Formula & Symmetry & Case & Theory & Remark & Energy of substitution [eV] \\
\hline
USbTe & P4/nmm & Hf substituting for U, 1 in 8 & HSE06 & doubtful: it includes the strain energy of another functional's geometry & 1.2 \\
Y3PbC & Pm-3m & Ge substituting for Pb, 1 in 8 & HSE06 & - & 0.3 \\
akimotoite (MgSiO3) & R-3 & Ru substituting for Si, 1 in 14 & r²SCAN & - & 6.3 \\
Mg$_6$LaCu$_2$ & P4/mmm & Au$_{\mathrm{Mg}}$ (site 2 of 3), 1 in 24 & HSE06 & - & -1.1 \\
Ta$_2$W$_4$Mo & R$\bar{3}$m & Re$_{\mathrm{W}}$ (next to 3 Mo, 4 Ta and 7 W), 1 in 16 & r2SCAN-L & doubtful: it includes the strain energy of another functional's geometry & -0.4 \\
cation-ordered rock-salt lithium orthoniobate & - & Fe$_{\mathrm{Nb}}$, 1 in 4 & PBEsol & - & 6.0 \\
Ca$_3$La$_3$Sn$_4$ & Amm2 & Y$_{\mathrm{La}}$ (site 1 of 2), 1 in 9 & r2SCAN+D3(BJ)+SOC & doubtful: it includes the strain energy of another functional's geometry & 0.3 \\
Heusler NbCo$_2$Al & - & Ir$_{\mathrm{Co}}$, 1 in 16 & BEEF-vdW & - & -0.4 \\